{"compound": "V₅Mo intermetallic", "space_group": "#123", "method": "PET-MAD-S 1.6 (machine-learned potential)", "lowest Γ-point phonon frequency excluding acoustic modes (imaginary reported as negative) [cm-1]": 95.47}
{"compound": "CsSiSe3", "space_group": "P-1", "method": "PBEsol", "orientationally averaged effective hole mass (harmonic average) [m_e]": 1.148, "arithmetic mean of the Voigt and Reuss shear moduli [GPa]": 6.32, "VRH-averaged elastic modulus E [GPa]": 16.57, "νH": 0.311, "polycrystalline longitudinal elastic wave velocity vl [km/s]": 2.346}
{"compound": "Rb3WO3F3", "space_group": "R3", "system": "+1.5% shear strain between [1-100] and [11-20]", "method": "r²SCAN", "remark": "without LO-TO splitting", "highest-frequency Γ mode without LO–TO splitting [cm-1]": 919}
{"compound": "calcium dioxide (CaO₂)", "space_group": "#63", "system": "fixed SrO₂ cell", "method": "PBEsol", "computed band-gap energy [eV]": 2.3}
{"compound": "Pt₂PdSi (platinum palladium silicide)", "space_group": "#69", "method": "r²SCAN", "cell volume per atom [Å3/atom]": 15}
{"compound": "ordered Sn₀.₂₅Si₀.₂₅Ge₀.₅", "space_group": "#25", "system": "3 GPa", "method": "LDA", "computed band-gap energy [eV]": 0.0}
{"compound": "Ag3Pt", "space_group": "I4/mmm", "method": "HSE06", "DOS within ~0.2 eV of EF [states/eV per atom]": 0.230, "average band velocity magnitude at EF [10⁵ m/s]": 11.92}
{"compound": "LuO₂ (lutetium oxide)", "space_group": "#12", "method": "r²SCAN", "remark": "without LO-TO splitting", "highest-frequency Γ mode without LO–TO splitting [cm-1]": 914}
{"compound": "Ag₂Zr₂Zn intermetallic", "space_group": "#139", "method": "PET-MAD-S 1.6 (machine-learned potential)", "lowest Γ-point phonon frequency excluding acoustic modes (imaginary reported as negative) [cm-1]": 77.98}
{"compound": "Hf₃Zr₃As₃P₂N", "space_group": "#8", "method": "N12", "cell volume per atom [Å3/atom]": 17}
{"compound": "SrNiRuGe₂ (strontium nickel ruthenium germanide)", "space_group": "#119", "method": "HSE06", "DOS within ~0.2 eV of EF [states/eV per atom]": 0.234, "arithmetic mean of the Voigt and Reuss shear moduli [GPa]": 59.92, "VRH-averaged elastic modulus E [GPa]": 145.2, "elastic stiffness c11 [GPa]": 192.9, "elastic stiffness c12 [GPa]": 62.69, "elastic stiffness c13 [GPa]": 53.54}
{"compound": "Sc₅C₃N", "space_group": "#186", "method": "r²SCAN", "cell volume per atom [Å3/atom]": 16}
{"compound": "ordered Ga₀.₅Al₀.₅Bi", "space_group": "#160", "method": "SevenNet-l3i5 (machine-learned potential)", "cell volume per atom [Å3/atom]": 34}
{"compound": "Mg₂Pd₃Zn intermetallic", "space_group": "#123", "method": "HSE06", "K0 [GPa]": 111}
{"compound": "Sr₂AgZn intermetallic", "space_group": "#38", "method": "HSE06", "remark": "without LO-TO splitting", "highest-frequency Γ mode without LO–TO splitting [cm-1]": 122}
{"compound": "Pb3CdSn2Te6", "space_group": "Amm2", "method": "r²SCAN+SOC", "DOS within ~0.4 eV of EF [states/eV per atom]": 0.121}
{"compound": "tungsten silicide (WSi₂)", "space_group": "#70", "method": "r²SCAN", "DOS within ~0.4 eV of EF [states/eV per atom]": 0.277, "maximum phonon frequency at Γ (simulation cell) [cm-1]": 434.5}
{"compound": "MoWAl intermetallic", "space_group": "#42", "system": "fixed TiWAl cell", "method": "r²SCAN", "electron-phonon coupling strength λ": 0.955, "electronic mean free path at T = 300 K [nm]": 2.983}
{"compound": "Li₃NbTe₄ (lithium niobium telluride)", "space_group": "#215", "method": "PET-MAD-S 1.6 (machine-learned potential)", "lowest Γ-point phonon frequency excluding acoustic modes (imaginary reported as negative) [cm-1]": 34.32}
{"compound": "TaRuPt₄ intermetallic", "space_group": "#216", "system": "fixed TaRuNi₄ cell", "method": "MACE-MPA-0 (machine-learned potential)", "remark": "without LO-TO splitting", "highest-frequency Γ mode without LO–TO splitting [cm-1]": 482}
{"compound": "AgGaP2Se5S", "space_group": "P1", "method": "SevenNet-0+D3(BJ) (machine-learned potential)", "remark": "without LO-TO splitting", "highest-frequency Γ mode without LO–TO splitting [cm-1]": 465}
{"compound": "GaAl₂As₂Sb", "space_group": "#44", "method": "r²SCAN+D4", "formation energy per atom [eV/atom]": -0.4}
{"compound": "Mg3BN3", "space_group": "P63/mmc", "system": "+1.5% biaxial strain in the (0001) plane, other dimensions held", "method": "rVV10", "remark": "without LO-TO splitting", "highest-frequency Γ mode without LO–TO splitting [cm-1]": 1770}
{"compound": "strontium molybdenum trioxide (SrMoO₃)", "space_group": "#12", "method": "BEEF-vdW", "cell volume per atom [Å3/atom]": 13}